First-principles data

Calculations on Ni47PdCu16 (I4/mmm) with r2SCAN (remark: the magnetic order is undecided) yield a net magnetization of 0.4 μB/atom.

Calculations on Cu7MnCr8O32 (P-1, No. 2) with r2SCAN+U yield a ΔH_f of -1.4 eV atom⁻¹.